r2SCAN run on Zr4PdAu in P4/mmm, (110) slab, d_slab = 9.3 Å finished: workfunction = 3.70 eV
r2SCAN run on FeCoNi3 in Cmcm, (010) surface, 17.3 Å film finished: workfunction = 4.56 eV
mBEEF run on Sr3Zn2Sn4, (110) thin film, ~9 Å thick, indexed on the ordered crystal's axes finished: workfunction = 3.35 eV
EV93 run on VMoN2 in P-6m2, (11-20) slab, d_slab = 7.0 Å finished: workfunction = 3.83 eV
r²SCAN+rVV10 run on FeRhPdZn in F-43m, (110) slab, d_slab = 4.2 Å finished: workfunction = 4.69 eV
r2SCAN run on TiNb in P4/nmm, (001) slab, d_slab = 6.4 Å finished: workfunction = 3.29 eV
r2SCAN run on CaLa2Zn in Immm, (010) surface, 10.8 Å film finished: workfunction = 2.77 eV
r²SCAN+rVV10 run on FeP4 in C2221, (001) surface, 10.9 Å film finished: workfunction = 5.43 eV
PBEsol run on ScNiC2, (100) film, about 8 Å thick finished: workfunction = 3.80 eV
PBEsol run on NiAgZn4, (100) thin film, film thickness ca. 13 Å, Miller indices {001} in the underlying tetragonal lattice, Li substitution at the outermost Zn positions finished: workfunction = 2.95 eV
vdW-DF run on Ti4SiC2Sb in P-6m2, (11-20) surface, 6.2 Å film finished: workfunction = 3.25 eV
PBEsol run on Y2InSn2 in P4/mbm, (100) slab, d_slab = 15.4 Å finished: workfunction = 3.41 eV
r²SCAN+rVV10 run on VTeSe4 in P-1, two-dimensional crystal, N = 2 layers finished: workfunction = 5.15 eV
r²SCAN+rVV10 run on PbSnSe2 in R3m, two-dimensional crystal, N = 3 layers (remark: doubtful) finished: workfunction = 5.52 eV
WC run on Mg2Pd2Ga3 in C2/m, (001) slab, d_slab = 18.6 Å finished: workfunction = 4.09 eV
rVV10 run on TiIrAl2 in I-4m2, (100) surface, 11.7 Å film finished: workfunction = 4.49 eV